Computed values

compound & space group & theory & remark & polycrystalline longitudinal sound velocity [km s⁻¹] & transverse acoustic velocity v$_T$ in polycrystalline form [km s⁻¹] & Debye temperature Θ$_D$ from the average sound velocity [K] \\
\hline
In$_3$P$_2$Sb & P3m1 & PBE+D3(BJ) & doubtful: the k-mesh, or the interpolation on it, may be too coarse & 3.985 & 1.970 & 215.8 \\
Cd$_2$Pt & Fm$\bar{3}$m & PET-OMat-S (machine-learned potential) & - & 3.067 & 1.048 & 125.6 \\